Simulation summary

According to optB86b-vdW, neutral V_Ge (site 1 of 2) in GeSiO4 (#9) (24 atoms per supercell) has a net spin magnetic moment per cell of 4 μB and a highest spin moment of any atom of 0.778 μB.
According to r²SCAN, the (0001) surface of trigonal Te (P3121) (7.9 Å film) has a surface energy per unit area of 0.56 J m⁻².